First-principles data

HSE06 gives the tetragonal MnRh₅In₄ (110) surface in #123 (6.7 Å thin film) a calculated energy band gap of 0.00 eV.
HSEsol gives SmCu2In in Fm-3m (remark: not the ground state; doubtful) a calculated energy band gap of 0.00 eV.
r²SCAN+D3(BJ) gives monoclinic Ca₄SO₃Cl₄ in #5 a calculated energy band gap of 2.50 eV.
HISS predicts that trigonal RbSnInCl₆ in #149 has a calculated energy band gap of 4.22 eV.
HSE12 gives orthorhombic In₂Al₂PSbAs₂ in #35 a calculated energy band gap of 1.29 eV.
HSE12s predicts that the rhombohedral Ti₃AgTe₆ (101̄0) surface in #148 (7.6 Å thin film) has a calculated energy band gap of 0.00 eV.
LDA predicts that orthorhombic Ti₂I₅Br in #38 (remark: doubtful: the gap is so narrow that the bands may be crossed or inverted) has a calculated energy band gap of 0.03 eV.
HSE06 gives the orthorhombic PdSn (110) surface (8.3 Å thin film) a calculated energy band gap of 0.00 eV. In experiments on bulk PdSn (B31, Pnma), the band gap is 0 eV (a metal, no gap).
r2SCAN gives trigonal Nb₆CN₂ in #162 a calculated energy band gap of 0.00 eV.
HSE06 gives the trigonal Ga₂Al₂P₃As (112̄0) surface in #156 (9.7 Å thin film) a calculated energy band gap of 2.28 eV.
r2SCAN predicts that cubic MgZrZn₂ in #225 has a calculated energy band gap of 0.00 eV.
HSE03 gives rhombohedral Sr₂PdAl in #160 a calculated energy band gap of 0.00 eV.
PBEsol+D3(BJ) gives the tetragonal MgZnTe₂ (110) surface in #122 (15.5 Å thin film) a calculated energy band gap of 1.93 eV.
HSE06 predicts that the monoclinic Ba₂CuP₂O₈ (001) surface in #12 (6.6 Å thin film) (remark: not the ground state) has a calculated energy band gap of 3.65 eV.
MS1 gives the (010) surface of GaAlAsSb in Cm (5.3 Å film) a calculated energy band gap of 0.00 eV.
SG4 predicts that orthorhombic Ti₃Co₂RuSi₃ in #38 has a calculated energy band gap of 0.00 eV.
HSE06+D3 gives a free-standing 2D crystal of orthorhombic HgNO₃I in #62 (2-layer-thick film) a calculated energy band gap of 3.82 eV.
r2SCAN gives the tetragonal TiCo₂Al₃ (110) surface in #123 (7.9 Å thin film) a calculated energy band gap of 0.00 eV.
PBEsol predicts that the monoclinic CoGe₂ (100) surface in #12 (10.8 Å thin film) has a calculated energy band gap of 0.00 eV. As measured, bulk CoGe2 (phase not stated) has a band gap of 0 eV (metallic, no gap).
r²SCAN+rVV10 gives a sheet of WMoSSe3 in P2/m (1 layer) a calculated energy band gap of 1.69 eV.
r²SCAN+D3(BJ) gives Sc3Pd2Zn3 in P-62m a calculated energy band gap of 0.00 eV.
HISS+SOC gives the tetragonal Sc₄BBi₂ (001) surface in #139 (7.5 Å thin film) a calculated energy band gap of 0.00 eV.
GW (G0W0@PBEsol) gives LiAlSiGeO6 in P2 a calculated energy band gap of 7.38 eV.
HISS gives hexagonal RbMnBr₃ in #194 (remark: not the ground state) a calculated energy band gap of 4.60 eV.
HSE06 gives hexagonal Mn3Ge in P63/mmc a calculated energy band gap of 0.00 eV. When Mn3Ge (phase not stated) is measured, the band gap is 0 eV (a metal, no gap).
HISS predicts that the (0001) surface of Ir2Pt in P-3m1 (13.4 Å film) has a calculated energy band gap of 0.00 eV.
HSE06 gives cubic Ca₁₂Sn₃SiO₄ in #229 a calculated energy band gap of 0.43 eV.
PBEsol gives CsBiSTe in R3m a calculated energy band gap of 1.30 eV.
HSE03 predicts that the tetragonal Sc₂NbZn (110) surface in #123 (4.3 Å thin film) has a calculated energy band gap of 0.00 eV.
HSE06 gives the trigonal AlSiCN (112̄0) surface in #156 (9.3 Å thin film) a calculated energy band gap of 3.15 eV.
sX-LDA gives the (110) surface of YTaO4 in I41md (7.3 Å film) a calculated energy band gap of 4.89 eV. In the lab, bulk YTaO4 (phase not stated) shows an optical gap of 5.0 eV (luminescence excitation spectrum).
HSEsol predicts that the monoclinic ZnMoO₄ (001) surface in #13 (4.9 Å thin film) has a calculated energy band gap of 4.87 eV. Measurements on bulk ZnMoO4 (wolframite, P2/c) find a band gap of 3.22 eV.